Q: What does DD-PBE0 on HSE06 geometries give for a substitutional cadmium impurity at the indium site in bixbyite diindium trioxide (charge +1, spin 1, on the In site with 6 O at a mean 2.19 Å, about C2 symmetry, nucleus: Cd with 6 O at 2.15 to 2.36 Å, part of the defect, 2.34 Å from the atom with the most spin) (remark: a lower, rearranged state exists; the isotropic part lacks core polarization)?
A: The isotropic ¹¹¹Cd hyperfine coupling a is 387 MHz and the axial ¹¹¹Cd hyperfine coupling b (A∥ = a + 2b) is 8.55 MHz.

Q: What does PBEsol on HSE06 geometries give for a substitutional cadmium impurity at the tin site in rutile tin(IV) oxide [P42/mnm] (charge +1, spin 3/2, about C1 symmetry, nucleus: Cd with 6 O at 2.11 to 2.31 Å, part of the defect, 2.3 Å from the atom with the most spin) (remark: another electronic state than HSE06's; the isotropic part lacks core polarization)?
A: The isotropic ¹¹¹Cd hyperfine coupling a is 142 MHz and the axial ¹¹¹Cd hyperfine coupling b (A∥ = a + 2b) is 10.3 MHz.